HSE06@PBE gives a two-dimensional (2D) nanosheet of As$_4$P$_3$I$_3$ (biaxial in-plane strain ε = +1%) a theoretical minimum direct band gap of 0.566 eV.

GGA-PBEsol gives rutile TiO$_2$ (uniaxially strained by +1.5% along [001]) a theoretical minimum direct band gap of 1.836 eV. When unstrained TiO2 (rutile, P42/mnm) is measured, the smallest direct gap is 3.2 eV.

GGA-PBEsol gives In4Al2P5Sb [Pm] a theoretical minimum direct band gap of 0.266 eV.

HSE06@PBE predicts that orthorhombic Sn$_3$GeO$_8$ [Immm] has a theoretical minimum direct band gap of 2.328 eV.

HSE06@PBE gives monoclinic AlGaN$_2$ [C2] a theoretical minimum direct band gap of 3.427 eV.

HSE06@PBE predicts that tetragonal Ta$_2$NaRbO$_6$ [P4/mmm] has a theoretical minimum direct band gap of 4.082 eV.

HSE predicts that ScGaN2 [P3m1] (on the lattice of ScAlN2) has a theoretical minimum direct band gap of 3.666 eV.

GGA-PBE gives tetragonal WCaBa$_2$S$_6$ [I4/m] (+3% equibiaxial strain in (100), other strain components zero) a theoretical minimum direct band gap of 0.471 eV.

HSE06@PBE predicts that tetragonal MoWO$_6$ [P4/nmm] ((001) plane strained biaxially by +1%) has a theoretical minimum direct band gap of 1.784 eV.

PBE0@PBE gives RbCaI3 [Pnma] a theoretical minimum direct band gap of 5.409 eV.

PBE0 gives rhombohedral BiAgO$_2$ [R-3m] a theoretical minimum direct band gap of 3.814 eV.

GLLB-SC gives monoclinic GeSi$_2$N$_4$ [P2$_1$/m] ((001) plane strained biaxially by -0.8%) a theoretical minimum direct band gap of 5.480 eV.